Computed values

Pb1 Pd1 Pt1 Yb1 (P4/mmm), 1/1 superlattice
functional: DFT (LDA)
N(E) within ~0.4 eV of E_F: 3.290 states/eV per atom

Ge1 Lu1 (Cmcm)
functional: N12
volume: 20.4 Å3/atom

Ag1 S1 Tl1 (P4/nmm)
functional: rev-vdW-DF2
average electron effective mass: 0.16 m_e

Ge1 Ni3 Te2, isolated sheet, bilayer, parallel stacking, Te over Ge
functional: rVV10
workfunction: 4.44 eV

Cd1 Sn2 Te4 Zn1 (P3m1), 2/2 superlattice
functional: sX-LDA
theoretical bandgap: 0.22 eV

Mo1 Nb1 Se4 (R3m), 2/2 superlattice
functional: GFN1-xTB (tight binding)
theoretical bandgap: 0.00 eV

As2 In4 P1 Sb1 (Pm), 2/2 superlattice
functional: WC
remark: doubtful: it includes the strain energy of another functional's geometry
formation enthalpy: -0.14 eV per atom

Co1 Pd3 (I4/mmm)
functional: DFT-r2SCAN
formation enthalpy: 0.00 eV per atom

Ba1 Ga1 Ge1 Pt1 Sn1 (Amm2), 2/2 superlattice
functional: r²SCAN+SOC
N(E) within ~0.4 eV of E_F: 0.345 states/eV per atom

VPdPt (Pmmn), 2 + 2 superlattice
functional: DFT (LDA)
theoretical bandgap: 0.00 eV

D022 VNi3
functional: BEEF-vdW
N(E) within ~0.4 eV of E_F: 0.836 states/eV per atom

Cr2 In1 Y2 (Cmmm)
functional: PET-OMat-S (machine-learned potential)
remark: doubtful: it relaxed to a cell whose proportions differ from the given one's by over 8%
formation enthalpy: 0.06 eV per atom

FeNiGe2 (P6/mmm), 1 + 1 superlattice
functional: PET-OMat-S (machine-learned potential)
elastic constant C44: 60.25 GPa
ν_VRH: 0.281
longitudinal sound velocity v_l (polycrystalline): 5.399 km s⁻¹
transverse elastic wave velocity in the polycrystal: 2.982 km s⁻¹
elastic-constant Debye temperature T_D: 407.0 K

Al1 Co2 Ga1 Ge2 (P2_1/c), 2/2 superlattice
functional: DFT-r2SCAN
volume: 14.3 Å3/atom

Al1 Nb1 Zr1 (P4/nmm)
functional: SG4
N(E) within ~0.4 eV of E_F: 0.853 states/eV per atom

L10 NiPt (P4/mmm)
functional: mBEEF
volume: 12.8 Å3/atom

Au1 Si1 Sr1 (P-6m2)
functional: r²SCAN+D3(BJ)
remark: doubtful: it includes the strain energy of another functional's geometry
formation enthalpy: -0.70 eV per atom

Ni2 S6 Te1 (P-31m)
functional: DFT-HSE06
N(E) within ~0.4 eV of E_F: 0.428 states/eV per atom

Y2InGaC2O2 (P3m1), 2 + 2 superlattice
functional: DFT-r2SCAN
volume: 14.7 Å3/atom

ordered Hf0.5Ti0.5V3 (P2_1/m), 2/2 superlattice
functional: DFT-PBEsol
volume: 14.5 Å3/atom

Ag2 Au1 Pt1 (P-3m1), 3/3 superlattice
functional: MACE-MPA-0 (machine-learned potential)
VRH shear modulus G: 36.18 GPa
polycrystalline Young's modulus (Hill): 99.43 GPa
ν_VRH: 0.374
longitudinal sound velocity v_l (polycrystalline): 3.495 km s⁻¹
transverse elastic wave velocity in the polycrystal: 1.566 km s⁻¹
elastic-constant Debye temperature T_D: 204.1 K

Br1 Cl1 Cr1 F1 In1 (Pmmm), 3/3 superlattice
functional: DFT-r2SCAN
formation enthalpy: -1.53 eV per atom

As2 Ga1 H2 In1 Rb2 (P3m1), 2/2 superlattice
functional: DFT-r2SCAN
formation enthalpy: -0.46 eV per atom

Ba1 Mg1 Si2 Sr1 Zn1 (Pmm2), 1/1 superlattice
functional: PET-OMAD-S (machine-learned potential)
elastic-constant Debye temperature T_D: 286.6 K